Simulation summary

r2SCAN+U run on BaLaCuCmO5 (space group Cmmm) finished: maximum sphere-projected spin moment = 6.33 μ_B
r2SCAN+rVV10 run on K3Y2NpS6 (space group C2/m) finished: maximum sphere-projected spin moment = 3.64 μ_B
r²SCAN run on V5Te4 (space group C2/m) finished: maximum sphere-projected spin moment = 2.25 μ_B
r2SCAN+U run on Na2Cu2Si4O11 (space group P-1) finished: maximum sphere-projected spin moment = 0.74 μ_B
r²SCAN run on ScZr2Mn9 (space group C2) finished: maximum sphere-projected spin moment = 3.57 μ_B
r²SCAN run on GdRu4Sn6 (space group I-42m) finished: maximum sphere-projected spin moment = 7.11 μ_B
r2SCAN+U+rVV10 run on TlMnBr3 (space group Pnma) finished: maximum sphere-projected spin moment = 4.52 μ_B, avg. spin splitting (VBM − 1 eV to VBM) = 0.011 eV, average spin splitting in the lowest 1 eV of unoccupied states = 0.007 eV, min E(other magnetic orders) − min E(altermagnetic orders) = 0.1 meV per magnetic atom
r²SCAN run on VCr3Pd12 (space group P4/mmm) finished: maximum sphere-projected spin moment = 3.47 μ_B
r2SCAN+rVV10 run on Fr2Gd6N2Te7 (space group C2/m) finished: maximum sphere-projected spin moment = 6.92 μ_B
r²SCAN run on SnVSe2 (space group P-6m2) finished: maximum sphere-projected spin moment = 1.20 μ_B
r2SCAN+rVV10 run on CrRhSe4 (space group C2/m) finished: maximum sphere-projected spin moment = 2.71 μ_B
r²SCAN run on CaMnP2 (space group P4/nmm) finished: maximum sphere-projected spin moment = 3.49 μ_B